Computed values

| Compound | Space group | System | Theory | Remark | Result |
|---|---|---|---|---|---|
| the reaction Mo(CH2CHCH2)Cp(CO)2* + H* → MoCp(CO)2* + CH3CHCH2* on Mo(321) | - | - | r²SCAN+rVV10//rev-vdW-DF2 | the same calculation in rev-vdW-DF2 missed its lab check; an adsorbate's ring lies on the surface, and has nearly left its metal; the saddle is only one stage's, and another may be higher; the barrier may be far too high, as the path may not begin at the reactant's lowest pose; DFT didn't follow the whole path | E_act vs. separately adsorbed reactants 1.56 eV |
| bismuth interstitial in amorphous TiB2 | - | seeded in the largest open-volume sites and relaxed, site-averaged | DFT (r2SCAN) | a learned potential made the glass | net atomic charge of Bi at its resting site from Bader analysis 0.11 e; Bi Bader volume at the local minimum 21.7 Å3; magnetic moment of Bi at its equilibrium site 0 Bohr magnetons; first-neighbour distance of the Bi atom at its local energy minimum 2.35 Å |
| Ru | Fm-3m | uniaxial deformation normal to the (100) planes, Poisson effect suppressed | DFT (r2SCAN) | run without spin, though a magnetic state lies lower at the highest stress; past the first instability in r2SCAN | length of the most stretched Ru–Ru bond at 9% tensile strain 2.799 Å; length of the most stretched Ru–Ru bond at 12% tensile strain 2.841 Å; length of the most stretched Ru–Ru bond at 15% tensile strain 2.884 Å; length of the most stretched Ru–Ru bond at 18% tensile strain 2.927 Å; length of the most stretched Ru–Ru bond at 21% tensile strain 2.971 Å; length of the most stretched Ru–Ru bond at 24% tensile strain 3.015 Å |
| the aqueous cleavage of the Si-N bond of Si(NH2)2(OH)-NHSiH3 (a cluster model of silicon nitride) by acid hydrolysis with H3O⁺ | - | 1 further explicit water, etchant at 1 mol/L, associative path | PBE0-D3(BJ)/SMD//B3LYP-D4 | this method missed its lab check; with so few waters the separated reactants lie too high, so the etchant seems too reactive | relative Gibbs energy of the pre-reactive complex (25 °C, separated reactants as zero) -44.2 kJ/mol; first transition-state free energy referenced to the reactants at infinite separation (silicon–oxygen bond formation, 25 °C) -23.9 kJ/mol; relative Gibbs energy of intermediate 1 (adduct, 25 °C, separated reactants = 0) -32.7 kJ/mol; Gibbs energy ΔG at 25 °C of transition state 2 (2 hydrogen transfers) referenced to infinitely separated reactants -10.8 kJ/mol; ΔG(IM2) relative to isolated reactants (adduct, T = 25 °C) -95.3 kJ/mol; Gibbs energy ΔG of transition state 3 (involving 2 hydrogen transfers) at 25 °C referenced to the reactants at infinite separation -8.7 kJ/mol |